Calculations on the reaction [C8H17O3P]H* + RuO4 → [C8H17O3P]ORuO2(OH)* at a full inhibitor layer of octylphosphonic acid (bound by OctPO3H2 + OH* → PC8H18O3* + H2O; 4.1 per nm²), less one molecule per cell, on amorphous SiO2 with 4.1 OH per nm² (1.45 nm² cell) with r2SCAN+rVV10 (remark: an unconfirmed saddle; one patch of a glass that a learned potential made; the reference layer relaxed to a lower form; the slab has a lower form) yield an interatomic distance between the reacting hydrogen and oxygen atoms at the transition state of 1.15 angstrom, an interatomic distance between the reacting carbon and oxygen atoms at the transition state of 2.35 angstrom and an interatomic distance between the reacting carbon and hydrogen atoms at the transition state of 1.43 angstrom.